BiSbTe3 in No. 10, arsenic interstitial defect, an ordered alloy by r2SCAN+rVV10 => Bader charge of the As atom (defect charge +3) 0.21 e, Bader charge of the As atom (defect charge -1) -0.32 e
ordered Ga0.25Al0.75P in No. 215, substitutional arsenic impurity at the aluminum site, an ordered alloy by r2SCAN => Bader charge of the As atom (defect charge +2) 0.28 e, Bader charge of the As atom (defect charge +1) 0.34 e, Bader charge of the As atom (defect charge 0) 0.39 e
clean GaP(110), neutral As atom on P's site, 1.25 nm² cell by r2SCAN+rVV10 => Bader charge of the As atom (in the top atomic layer) -0.62 e, Bader charge of the As atom (in the second atomic layer) -0.78 e, Bader charge of the As atom (in the third atomic layer) -0.80 e, Bader charge of the As atom (in the fourth atomic layer) -0.78 e, Bader charge of the As atom (in the sixth atomic layer) -0.79 e